DFT results

When NpAlGa in P6/mmm (40% unlike-species pairs, P6/mmm ordering) is calculated with PBEsol, the net magnetic moment μ is 1.19 Bohr magnetons per atom.

We ran HSE06 on Ta4Ir3 in P6/mmm (cell parameters taken from Ta4Co3) and found that its computed bandgap is 0.00 eV.

When BeAg2GeTe3S in P1 is calculated with LDA, the volume is 24.5 Å3/atom.

When Cs2CdTe2 in Ibam is calculated with SevenNet-0+D3(BJ) (machine-learned potential) (remark: without LO-TO splitting), the maximum zone-center phonon frequency (no LO-TO splitting) is 126 cm^-1.